{"compound": "lithium silver fluoride Li3AgF6", "space_group": "R3, no. 146", "method": "SevenNet-0 (machine-learned potential)", "remark": "without LO-TO splitting", "highest zone-center phonon [cm-1]": 386}